According to DFT (PBEsol), BeCu2TiSe4 (I-42m) has a hole mass (harmonic mean over directions) of 1.075 m_e.
According to hybrid DFT (HSE06), rhombohedral MgCdPt3Si (R3m, rhombohedral) has a density of states within about 0.2 eV of the Fermi level of 0.158 states/eV per atom.
According to DFT (PBEsol), tetragonal W3Mo4 (I4/mmm, tetragonal) has an elastic constant C44 of 123.7 GPa, a Poisson's ratio (Hill average) of 0.301, a longitudinal speed of sound in a polycrystal of 5.792 km/s, a transverse speed of sound in a polycrystal of 3.091 km/s and an elastic Debye temperature of 412.5 K.
At the hybrid DFT (HSE06) level, rhombohedral Mg2LaBiO6 (R3, rhombohedral) (R3 order with 50% unlike pairs) shows a formation energy of -2.2 eV per atom.
At the PET-OMat-S (machine-learned potential) level, tetragonal ordered ZrVSi0.5Ge0.5 (I4mm, tetragonal) (remark: without LO-TO splitting) shows a highest zone-center phonon of 354 cm⁻¹.
At the OFR2 level, tetragonal Ir3Co (I4/mmm, tetragonal) (-1% uniaxial strain along [001]) shows a magnetic moment of 0.4 μB per atom.
According to r²SCAN+SOC, tetragonal Zr3Ta3In2 (I4mm, tetragonal) has a formation energy of -0.1 eV per atom.
At the r²SCAN+D3(BJ) level, rhombohedral ScYAsSb (R3m, rhombohedral) shows a formation energy of -1.5 eV per atom.
At the r²SCAN+D3(BJ) level, hexagonal TlGaSSe (P63mc, hexagonal) (remark: doubtful) shows a lattice constant c of 16.26 Å.
At the DFT (r2SCAN) level, Hf6RhPb2 (P-62m) (-1% uniaxial strain along [0001]) shows a lattice constant a of 8.035 Å, a lattice constant c of 3.455 Å, a density of 13.65 g/cm³, a mean distance to the nearest neighbour of 2.852 Å, a shortest distance from Hf to its first shell of neighbours of 2.637 Å and a longest distance from Hf to its first shell of neighbours of 3.455 Å.
According to r²SCAN-L, rhombohedral Na2CuSnCl6 (R3, rhombohedral) (at 0.5 GPa) has a density of states within about 0.2 eV of the Fermi level of 0.213 states/eV per atom.
At the rMS-RPBEl level, rhombohedral ordered PbSi2.5Ge1.5C2 (R3m, rhombohedral) (at 1 GPa) shows a calculated band gap of 0.0 eV.
At the MACE-MPA-0 (machine-learned potential) level, tetragonal Cu4NiCd (P4/mmm, tetragonal) (remark: doubtful: it relaxed to a cell whose proportions differ from the given one's by over 8%) shows a volume of 13 Å³ per atom.
At the HSE12 level, cubic LaAgZn2 (Fm-3m, cubic) shows a calculated band gap of 0.0 eV.
According to DFT (PBEsol), monoclinic NdS2 (P21/c, monoclinic) has a lattice constant a of 7.919 Å, a lattice constant b of 3.957 Å, a lattice constant c of 7.857 Å, a density of 5.622 g/cm³, a mean distance to the nearest neighbour of 2.573 Å and a β of the conventional cell of 90.21 °. In the lab, NdS2 (tetragonal) shows a density of 5.34 g/cm³.
At the DFT (LDA) level, tetragonal Pd2CuGa (P4/mmm, tetragonal) shows a volume of 13 Å³ per atom.